Calculated properties

compound & case & functional & remark & In 3d core-level shift (CLS) from the mean In binding energy in the pristine film [eV] \\
\hline
low-density amorphous structure of InGaZnO$_4$ at 5.53 grams per cubic centimetre & In atom (neighbours O at 2.06, 2.08, 2.08 and 2.09 Å; nearest metal In at 3.16 Å; 2.26 Å from the defect) at an O vacancy (charge +2; the missing O was bonded to 1 In, 1 Ga and 1 Zn; nearest metals Ga at 2.0 Å, Zn at 2.1 Å, In at 2.3 Å, Ga at 2.6 Å and Ga at 3.3 Å) & HSE06 ΔSCF on r²SCAN geometries & not checked against measurements; a learned potential made the glass; includes a lasting rearrangement of the glass; without the cell's charged background, about 0.2 eV higher per unit of positive charge & 0.84 \\